We ran r2SCAN meta-GGA on tetragonal CaSr2Zn2 in #127 and found that its absolute value of eQV_zz/h at the calcium nucleus is 0.912 MHz, its highest pure quadrupole resonance frequency of calcium is 0.195 MHz, its Vzz at the Zn nucleus is -1.23 ×10²¹ V/m², its asymmetry parameter of the electric field gradient at Zn is 0.05, its absolute value of eQV_zz/h at the zinc nucleus is 3.64 MHz and its highest pure quadrupole resonance frequency of zinc is 1.09 MHz.
We ran r2SCAN+rVV10 on triclinic C6H20BGaO in #2 and found that its absolute value of eQV_zz/h at the boron nucleus is 1.07 MHz, its highest pure quadrupole resonance frequency of boron is 0.610 MHz, its Vzz at the O nucleus is -19.7 ×10²¹ V/m², its asymmetry parameter of the electric field gradient at O is 0.64, its absolute value of eQV_zz/h at the oxygen nucleus is 12.2 MHz and its highest pure quadrupole resonance frequency of oxygen is 3.43 MHz.
When rhombohedral Cl3Cs8I3S in #166 is calculated with r2SCAN+rVV10, the absolute value of eQV_zz/h at the iodine nucleus is 67.7 MHz, the highest pure quadrupole resonance frequency of iodine is 20.3 MHz, the Vzz at the Cl nucleus is -0.34 ×10²¹ V/m², the asymmetry parameter of the electric field gradient at Cl is 1, the absolute value of eQV_zz/h at the chlorine nucleus is 0.679 MHz and the highest pure quadrupole resonance frequency of chlorine is 0.392 MHz.
We ran r2SCAN meta-GGA on tetragonal Cu2Hf2Zn in #127 and found that its absolute value of eQV_zz/h at the copper nucleus is 11.6 MHz, its highest pure quadrupole resonance frequency of copper is 5.87 MHz, its Vzz at the Zn nucleus is 4.77 ×10²¹ V/m², its asymmetry parameter of the electric field gradient at Zn is 0.00, its absolute value of eQV_zz/h at the zinc nucleus is 14.1 MHz and its highest pure quadrupole resonance frequency of zinc is 4.22 MHz.